When NiO3Rb3 (space group Cmcm) is calculated with r²SCAN+U, the shortest Ni–O distance is 1.74 Å and the shortest Rb–O distance is 2.72 Å.

We ran r2SCAN on W2Ir3Ga (space group P4/mmm) and found that its formation energy from the elements is -0.36 eV atom⁻¹.

When CoNa2O10Si4 (space group P-1) is calculated with r²SCAN+U, the Curie–Weiss temperature is 4.8 K.

We ran r2SCAN on Co2PdTi2 (space group P4/mbm) and found that its elastic stiffness constant C11 is 260 GPa, its elastic stiffness constant C12 is 146 GPa, its elastic stiffness constant C13 is 113 GPa, its elastic stiffness constant C33 is 240 GPa, its elastic stiffness constant C44 is 73.5 GPa and its elastic stiffness constant C66 is 86.1 GPa.

We ran r2SCAN on CoRuScSi2 (space group I-4m2) and found that its imaginary part of the interband dielectric function at 3 eV is 12 and its imaginary part of the interband dielectric function at 5 eV is 8.1.

We ran r²SCAN+rVV10 on CaIn2Sb (space group P4/mmm) and found that its Ca 3d PDOS at EF (states/eV/Ca atom) is 0.26, its In 5s PDOS at EF (states/eV/In atom) is 0.11, its In 5p PDOS at EF (states/eV/In atom) is 0.36, its Sb 5s PDOS at EF (states/eV/Sb atom) is 0.051 and its Sb 5p PDOS at EF (states/eV/Sb atom) is 0.29.

When Y3Ni2AuIn3 (space group P-62m) is calculated with r2SCAN, the formation energy from the elements is -0.62 eV atom⁻¹.

When hexagonal Sb2Te (space group P-3m1) is calculated with r²SCAN+rVV10, the average Bader charge of Sb is 0.20 e and the average Bader charge of Te is -0.40 e.

We ran r2SCAN on TiV4Ga (space group Cmmm) and found that its 3d-projected electron count per Ti site in the occupied bands is 2.9, its occupied Ti 3d band center relative to the Fermi level is -1.54 eV, its 3d-projected electron count per V site in the occupied bands is 3.9, its occupied V 3d band center relative to the Fermi level is -1.45 eV, its 4s-projected electron count per Ga site in the occupied bands is 1.2 and its occupied Ga 4s band center relative to the Fermi level is -7.09 eV.

When CoMn2Pt9 (space group P4/mmm) is calculated with r2SCAN, the atomic volume is 14.8 Å³/atom.

We ran r2SCAN on Al3Ni12Sb (space group P4/mmm) and found that its average Bader charge of Ni is -0.54 e, its average Bader charge of Al is 2.02 e and its average Bader charge of Sb is 0.37 e.

When Ba3Mn2NbO9 (space group C2/m) is calculated with r²SCAN+U, the formation energy from the elements is -2.82 eV atom⁻¹.

We ran r2SCAN on YNi4Cd (space group F-43m) and found that its 4d-projected electron count per Y site in the occupied bands is 2.7, its occupied Y 4d band center relative to the Fermi level is -2.60 eV, its 3d-projected electron count per Ni site in the occupied bands is 8.9, its occupied Ni 3d band center relative to the Fermi level is -1.71 eV, its 4d-projected electron count per Cd site in the occupied bands is 9.9 and its occupied Cd 4d band center relative to the Fermi level is -9.12 eV.

We ran r2SCAN on Cu3Mg2Si (space group P63/mmc) and found that its elastic stiffness constant C11 is 213 GPa, its elastic stiffness constant C12 is 62.3 GPa, its elastic stiffness constant C13 is 50.8 GPa, its elastic stiffness constant C33 is 234 GPa and its elastic stiffness constant C44 is 62.0 GPa.

When CoH5Yb2 (space group I4mm) is calculated with r2SCAN, the magnitude of ms(Yb) with SOC is 0.16 Bohr magnetons, the magnitude of ms(Co) with SOC is 0.45 Bohr magnetons and the total spin moment M_spin with spin–orbit coupling (SOC) is 0.15 μB per formula unit.

When Co3W (space group I4/mmm) is calculated with r2SCAN, the average Bader charge of W is 0.70 e and the average Bader charge of Co is -0.23 e.